Simulation summary

GGA-PBEsol run on orthorhombic Fe-Be compound FeBe3 [#59] finished: mean atomic volume = 8.0 Å³/atom
r²SCAN run on orthorhombic Hf-Mn-Rh compound HfMn3Rh4 [#65] finished: E_form = -0.67 eV/atom
r²SCAN+U run on BiFe(BO3)2 [R-3] finished: mean atomic volume = 10.8 Å³/atom
r²SCAN run on tetragonal Cr-Fe-Ni compound CrFeNi2 [#131] finished: mass per unit volume = 8.18 g/cm³, energy relative to competing phases = 92 meV atom⁻¹, cohesion energy = 4.36 eV/atom, DOS(EF) = 0.69 per eV per atom
PET-MAD, harmonic (on a structure that the potential relaxed and DFT didn't) run on Pd3BrCl5 [Cm] finished: lowest Γ-point optical phonon frequency from a machine-learned potential (negative if imaginary) = 18 cm⁻¹, MLIP highest zone-center phonon frequency without the non-analytical correction = 318 cm⁻¹, MLIP-predicted frequency of the softest cell-doubling mode (negative for an unstable mode) = -1 cm⁻¹, phonon ω_max (MLIP) = 328 cm⁻¹
r²SCAN+rVV10 run on BiGaSe2 [R-3m] finished: mean atomic volume = 25.8 Å³/atom
HSE run on hexagonal rubidium lanthanum oxide (RbLa3O5) [#186] finished: theoretical band gap Eg = 4.59 eV
r²SCAN run on hexagonal hafnium zirconium oxide (HfZrO2) [#174] finished: E_form = -2.85 eV/atom
r²SCAN run on tetragonal strontium manganese rhodium antimonide (Sr2Mn2RhSb4) [#99] finished: mass per unit volume = 6.25 g/cm³, cohesion energy = 3.58 eV/atom, DOS(EF) = 0.21 per eV per atom
r²SCAN run on trigonal potassium palladium carbide (K2PdC2) [#164] finished: bulk modulus K = 38 GPa
GGA-PBE run on YSi3N5 [P21] finished: mass per unit volume = 3.69 g/cm³, energy relative to competing phases = 185 meV atom⁻¹, cohesion energy = 5.97 eV/atom
r²SCAN run on monoclinic vanadium osmium beryllium silicide (V4Os2BeSi) [#6] finished: magnetization M = 0.00 Bohr magnetons per atom
PBEsol+DMFT at 600 K run on Na3FeO4 [C2/c], double counting: following, kelvin: 600 finished: spectral weight on magnetic ions normalised to the total at the poorer edge of the DMFT energy gap, assigned 0 if there is no gap or a broad band sets it = 31 %
r²SCAN run on hexagonal Mn4SbAs3 [#187] finished: mass per unit volume = 6.36 g/cm³, energy relative to competing phases = 27 meV atom⁻¹, cohesion energy = 3.37 eV/atom, DOS(EF) = 0.42 per eV per atom
HSE run on CaCO3 [P-62c] finished: theoretical band gap Eg = 6.31 eV
r²SCAN run on CuB2O4 [I-42d] finished: E_form = -2.09 eV/atom